We ran DFT-LDA on HfSc$_{2}$O (P6$_{3}$/mmc) and found that its volume is 15.9 A^3/atom.

When GaCrSe$_{3}$ (P2$_{1}$/m) (ferromagnetic (010) planes stacked antiferromagnetically) is calculated with HSE06 hybrid DFT (remark: doubtful: it includes the strain energy of another functional's geometry), the energy relative to the FM-initialized state is 16.55 meV per Cr atom.

When NbKO$_{3}$ (Amm2) is calculated with AM05 (remark: doubtful), the reciprocal of the direction-averaged inverse hole effective mass is 1.641 m₀.

When CoRu$_{3}$WTi$_{3}$ (P4mm) is calculated with DFT (PBEsol), the Hill shear modulus is 92.39 GPa, the VRH-averaged elastic modulus E is 244.9 GPa, the elastic tensor component C$_{11}$ is 360.5 GPa, the elastic tensor component C$_{12}$ is 117.7 GPa, the elastic tensor component C$_{13}$ is 205.2 GPa and the elastic tensor component C$_{33}$ is 342.7 GPa.

When InAl4P4N (Imm2) is calculated with DFT (PBEsol), the v$_{t}$ (polycrystal) is 3.844 km s⁻¹ and the elastic-constant Debye temperature T$_{D}$ is 477.8 K.

We ran optB88-vdW on AuRbCs$_{4}$O$_{2}$Se (P4/mmm) and found that its theoretical smallest direct gap is 1.135 eV.

When PtZnLa$_{2}$O$_{6}$ (P2$_{1}$/c) is calculated with r2SCAN meta-GGA, the formation enthalpy is -2.51 eV/atom.

We ran r2SCAN meta-GGA on ordered La$_{2}$S$_{0.5}$Se$_{2.5}$ (Immm) and found that its volume is 31.5 A^3/atom.

We ran DFT (PBEsol) on Ag$_{2}$YbLiP$_{2}$ (P-3m1) (remark: without LO-TO splitting) and found that its ω$_{max}$(Γ) is 349 1/cm.

When C$_{4}$H$_{16}$Cl$_{6}$N$_{2}$Pt (Immm) (pressurized to 8 GPa) is calculated with HSE06+D3, the a is 6.443 Å, the lattice constant b is 9.785 Å, the lattice parameter c is 8.900 Å, the volumetric mass density is 2.959 g/cm³, the mean nearest-neighbour (NN) spacing is 1.358 Å and the shortest center-to-vertex distance in the C coordination polyhedron is 1.079 Å.

When Fe$_{4}$EuCaSi$_{4}$ (Cmmm) (ε$_{biax}$ = -3% in the (010) plane) is calculated with PBEsol+SOC, the net magnetic moment μ is 1.01 μB/atom.

We ran GAM on Co$_{4}$Cu$_{5}$Pt (P3m1) and found that its net magnetic moment μ is 0.68 μB/atom.

When crystalline borazine (BNH$_{2}$) (pressurized to 2 GPa) is calculated with HSE06+D3(BJ), the theoretical VBM–CBM gap is 6.02 eV.

We ran mBJ on C2Cl4N3P (Cmcm) (+1% biaxial strain in the (001) plane) and found that its reciprocal of the direction-averaged inverse hole effective mass is 2.708 m₀.

When PbCsI$_{3}$ (Cmcm) is calculated with MS2, the median of the optical transition energies is 4.839 eV.

When Mn$_{2}$ScB$_{6}$ (Immm) is calculated with DFT (PBEsol), the net magnetic moment μ is 0.11 μB/atom.

We ran r²SCAN+rVV10 on Al$_{5}$Co$_{2}$Ta (I4/mmm) and found that its theoretical VBM–CBM gap is 0.00 eV.

We ran r2SCAN meta-GGA on NiPdRu$_{2}$SiGe$_{3}$ (P1) (ordered P1 structure with 50% unlike-atom pairs) and found that its formation enthalpy is -0.35 eV/atom.

When Tl$_{3}$La$_{4}$ (R-3) is calculated with r2SCAN meta-GGA, the volume is 31.9 A^3/atom.

When Ni$_{2}$Co$_{2}$RuSi$_{10}$ (R3m) is calculated with r2SCAN meta-GGA, the electronic DOS in a window of about ±0.4 eV centered on the Fermi energy is 0.254 states/eV per atom.

When Ti$_{2}$AgLi$_{3}$Cs$_{4}$Te$_{8}$ (C2) is calculated with DFT (PBEsol), the reciprocal of the direction-averaged inverse hole effective mass is 0.721 m₀.

We ran r²SCAN+rVV10 on PbSrO$_{2}$ (P-3m1) (cell parameters taken from BaSrO$_{2}$) and found that its theoretical smallest direct gap is 1.329 eV.

When Ga$_{3}$Ni$_{2}$Co$_{2}$Hf (P-4m2) is calculated with r2SCAN meta-GGA, the a is 4.147 Å, the lattice parameter c is 5.880 Å, the volumetric mass density is 10.23 g/cm³ and the mean nearest-neighbour (NN) spacing is 2.509 Å.

We ran r²SCAN+SOC on CrCl6 (P-31m) and found that its net magnetic moment μ is 0.00 μB/atom.

When Ca3GeO5 (I4/mcm) is calculated with r2SCAN meta-GGA, the incompressibility is 98 GPa.

When Pt$_{3}$SnSe$_{8}$ (P-3m1) is calculated with r²SCAN-L (remark: doubtful: it includes the strain energy of another functional's geometry), the formation enthalpy is -0.40 eV/atom.

When W$_{3}$CrTa$_{4}$N$_{4}$ (I4mm) (ε$_{biax}$ = +3% in the (001) plane) is calculated with PBEsol+DMFT, the largest persistent d-electron local moment in the paramagnet is 0.110 Bohr magnetons, the largest equal-time local magnetic moment of any d shell is 1.854 Bohr magnetons and the m*/m$_{band}$ is 1.058.

We ran DFT (PBEsol) on VBaO$_{2}$H (P4/mmm) and found that its elastic tensor component C$_{13}$ is 67.88 GPa, its elastic tensor component C$_{33}$ is 178.1 GPa, its elastic tensor component C$_{44}$ is 78.64 GPa, its largest single-site spin moment (m$_{max}$) is 1.672 Bohr magnetons, its Poisson's ratio from the Hill-averaged bulk and shear moduli is 0.234 and its longitudinal acoustic velocity (polycrystalline average) is 6.289 km s⁻¹.

When PtCr (Pmma) (cell parameters taken from VPt) is calculated with TM, the electronic DOS in a window of about ±0.2 eV centered on the Fermi energy is 0.893 states/eV per atom and the average Fermi velocity is 2.845 10⁵ m/s.

Experimentally, unstrained Bi2Te3 (tetradymite, R-3m) has an electron mass of 0.58 m_e (density-of-states). When Bi$_{2}$Te$_{3}$ (P-3m1) (ε$_{biax}$ = -2% in the (0001) plane) is calculated with mBEEF, the conduction-band effective mass is 0.13 m₀.

When He (Im-3m) (at 1.5 GPa) is calculated with r²SCAN+D3(BJ) (remark: doubtful: two programs disagree under rVV10), the volume is 10.9 A^3/atom.

We ran DFT (PBEsol) on Ga$_{3}$CuAgNi$_{3}$ (Pmm2) (pressurized to 8 GPa) and found that its theoretical VBM–CBM gap is 0.00 eV.